DFT results

m-ZrO₂, O vacancy defect neighboring La substituting for Zr, charge +2, spin 1/2, on the O site with 3 Zr at a mean 2.09 Å, about C1 symmetry, nucleus: Zr with 7 O at 2.07 to 2.22 Å, 4.37 Å from the atom with the most spin; r²SCAN on HSE06 geometries (remark: the isotropic part lacks core polarization; in a test radical the isotropic part was over 25% off the all-electron value); axial hyperfine parameter b of ⁹¹Zr (defined by A∥ = a + 2b): -1.12 MHz
HfZrO₄ [Pc], Al substituting for Zr neighboring Al substituting for Zr, polar orthorhombic phase, Hf and Zr in alternate (001) planes, charge -1, spin 1/2, about C1 symmetry, nucleus: Zr with 7 O at 2.04 to 2.32 Å, 3.55 Å from the atom with the most spin; HSE06 (remark: this charge is never the stable one; the isotropic part lacks core polarization); axial hyperfine parameter b of ⁹¹Zr (defined by A∥ = a + 2b): -0.50 MHz